Simulation summary

We ran DD-PBE0 on HSE06 geometries on Ni on Si's site in 3C-SiC (space group F-43m) (3C polytype, charge 0, spin 1, about Cs symmetry, nucleus: Si with 4 C at 1.88 to 1.90 Å, 3.09 Å from the atom with the most spin) (remark: the isotropic part lacks core polarization) and found that its isotropic hyperfine interaction with the ²⁹Si nucleus is -5.70 MHz and its A_dip(²⁹Si) (A∥ = A_iso + 2A_dip) is 0.29 MHz.